First-principles data

oxygen vacancy in low-density amorphous InGaZnO4 (4.75 g/cm³) (realization no. 8 of the 168-atom cell) was studied in HSE06 (relaxed in HSE06) (remark: a learned potential made the glass; not checked against measurements; the RPA puts such levels lower in energy; corrected for the glass's own relaxation), where its transition level below conduction band (+2/0, between each charge's most stable site) equals 0.17 eV.